- a-InGaZnO4 (cooling rate 3 K/ps), O atom (bonded to 1 In and 3 Zn at 1.96 to 2.11 Å), melt-quench model no. 3, without defects: LAK on r2SCAN geometries (remark: such values missed their lab check; a learned potential made the glass) NQCC C_Q for ¹⁷O -2.76 MHz